Calculated properties

| Crystal | System | Method | Remark | Mean ICOHP of the intact back bonds to Mg before the modification (surface O bonded to 1 H of the added atoms) [eV] | Mean ICOHP of the intact back bonds to Mg after the modification (surface O bonded to 1 H of the added atoms) [eV] |
|---|---|---|---|---|---|
| hydroxylated (111) face of MgO carrying 13.1 bridge-bonded OH groups per square nanometer, onto which 1.1 HCl per square nanometer have been adsorbed | 0.92 nm² surface cell | r2SCAN+rVV10 | from a provisional projection | -1.52 | -0.86 |